First-principles data

A surface Hf atom (bonded to 6 O; 1.4 Å below the surface's top heavy atom; one of 9 alike) of bare monoclinic HfO2(-111) was studied in r2SCAN ΔSCF on r2SCAN+rVV10 geometries (remark: its lab check passed, but had no case like this; its calibration, in a metal, may not carry over; less sure for a transition metal in a compound), where its core-level Hf 4f7/2 binding energy (from the vacuum level, calibrated to one measured line) equals 21.67 eV.
A Hf atom (in C12H15HfS; bonded to 10 C and S, and to O of the surface) of the adsorbed product of the step O-Hf(MeCp)2(OMe)* + H2S → O-Hf(MeCp)2(SH)* + MeOH (earlier: Hf(MeCp)2Me(OMe) binds at O-H and loses Me as CH4) on α-cristobalite SiO2(101) slab with single (Q3) silanols at a coverage of 4.9 nm⁻² (coverage 0.61 per nm²) was studied in PBEsol ΔSCF on r2SCAN+rVV10 geometries (remark: its lab check passed, but had no case like this; its calibration, in a metal, may not carry over; the product may have lower forms; less sure for a transition metal in a compound), where its core-level Hf 4f7/2 binding energy (from the vacuum level of the adsorbate-free surface, calibrated to one measured line) equals 21.44 eV.